Simulation summary

Si, point defect N_{i}, charge 0, spin 1/2, about Cs symmetry, nucleus: Si with 1 N at 1.77 Å and 3 Si at 2.33 to 2.46 Å, 3.01 Å from the atom with the most spin by r2SCAN on HSE06 geometries (remark: the isotropic part lacks core polarization) → isotropic part of the ²⁹Si hyperfine tensor -58.6 MHz, anisotropic ²⁹Si hyperfine constant b (A∥ = a + 2b) -1.39 MHz
zinc blende SiC, point defect O_{C}, 3C polytype, charge +1, spin 1/2, about Td symmetry, nucleus: Si with 4 C at 1.87 to 1.89 Å, 3.09 Å from the atom with the most spin, mean of 12 alike by HSE06 (remark: the cell is far too small for this state; the isotropic part lacks core polarization) → isotropic part of the ²⁹Si hyperfine tensor -0.72 MHz, anisotropic ²⁹Si hyperfine constant b (A∥ = a + 2b) -0.68 MHz
β-Si3N4 (P63/m), O_{i}-P_{Si} complex, charge 0, spin 1/2, about Cs symmetry, nucleus: Si with 4 N at 1.73 to 1.75 Å, 3.34 Å from the atom with the most spin, mean of 2 alike by r2SCAN on HSE06 geometries (remark: the isotropic part lacks core polarization) → isotropic part of the ²⁹Si hyperfine tensor 2.76 MHz, anisotropic ²⁹Si hyperfine constant b (A∥ = a + 2b) -0.53 MHz
alpha-quartz SiO2, H_{i}-Mg_{Si} complex, charge 0, spin 1/2, about C1 symmetry, nucleus: Si with 4 O at 1.61 to 1.62 Å, 3.81 Å from the atom with the most spin by DD-PBE0 on HSE06 geometries (remark: the isotropic part lacks core polarization) → isotropic part of the ²⁹Si hyperfine tensor 20.5 MHz, anisotropic ²⁹Si hyperfine constant b (A∥ = a + 2b) -1.11 MHz